First-principles data

- Ag2ZnGeS2Se2 in Fmm2: DFT (LDA) (remark: doubtful: it includes the strain energy of another functional's geometry) E_f -0.3 eV atom⁻¹